Computed values

Within r2SCAN+rVV10, the reaction [C2H5O]* + Hf(MeCp)2Me(OMe) → Me* + [C2H5O]Hf(MeCp)2(OMe) (Hf(MeCp)2Me(OMe) = methoxo(methyl)bis(methylcyclopentadienyl)hafnium) at a full inhibitor layer of ethanol (bound by EtOH + OH* → C2H5O* + H2O; 5.9 per nm²) on amorphous HfO2 with 6.7 OH per nm² (1.19 nm² cell) (remark: one patch of a glass that a learned potential made) is found to have a Bader charge on the reacting O atom in the transition state of -1.24 e and a Bader charge on the reacting C atom in the transition state of -0.47 e.

The reaction 2 CH3SO3* → C2H6SO3* + SO3* at a full inhibitor layer of methanesulfonic acid (bound by MeSO3H → CH3SO3* + ½ H2; 5.6 per nm²) on clean (100)-oriented TiN surface (1.78 nm² cell) was studied in rev-vdW-DF2//r2SCAN+rVV10 (remark: r2SCAN+rVV10 missed its lab check on layers' densities and losses; other bonds change too; the products may lie far above their lowest places), where its ΔE_rxn to the adsorbed products equals 2.00 eV.

Within transition-state theory on r2SCAN+rVV10, the reaction Mo(cht)(CO)3 → C10H7MoO3* + H* (by C-H scission; Mo(cht)(CO)3 = tricarbonyl(cycloheptatriene)molybdenum) at a full inhibitor layer of ethanol (bound by EtOH → C2H5O* + ½ H2; 6.7 per nm²) on bare W(110) (1.48 nm² cell, gas at 10 Pa) (remark: not checked against measurements; an unconfirmed saddle; the inhibitors move aside, over an unknown barrier; with estimated vibrations) is found to have a log10(ν / s⁻¹) of the reaction out of the adsorbed state at 250 °C of 9.4.

The reaction O-H* + Al(iBu)3 → O-Al(iBu)2* + isobutane (Al(iBu)3 = triisobutylaluminium) at a full inhibitor layer of (dimethylamino)trimethylsilane (bound by SiMe3(NMe2) + H* → SiC3H9* + C2H7N; 2.8 per nm²) on amorphous SiO2 with 4.1 OH/nm² (1.45 nm² cell, gas at 10 Pa) was studied in transition-state theory on ωB97M-V//r2SCAN+rVV10 (remark: not checked against measurements; one patch of a glass that a learned potential made; the slab has a lower form; with estimated vibrations), where its base-10 logarithm of the per-site net rate in s⁻¹ at 150 °C, assuming no competing reactions equals -13.7, its base-10 logarithm of the per-site net rate in s⁻¹ at 250 °C, assuming no competing reactions equals -11.8 and its base-10 logarithm of the per-site net rate in s⁻¹ at 350 °C, assuming no competing reactions equals -10.5.